Computed values

formula  system  theory  remark  stable charge across the gap of GaAs [e]
Ga dangling bond (backed by three As) with added H near the interface of HfO2 on GaAs(110)  d = 0.9 Å from interface 2 into GaAs, lower GaAs(110)/HfO₂ interface  r2SCAN meta-GGA  one site in one model; shallow levels aren't counted; a lower structure may be missing  0.00
As dangling bond (backed by two Ga) with added Cl near the interface of Al2O3 on As-terminated GaAs(001)  top interface Al₂O₃/GaAs(001) with As termination, no. 1, 0.7 Å on the GaAs side  HSE06 hybrid DFT  one site in one model; shallow levels aren't counted; a lower structure may be missing; the passivant doesn't stay bonded at the defect; the defect moves or rebonds away from this site  0.00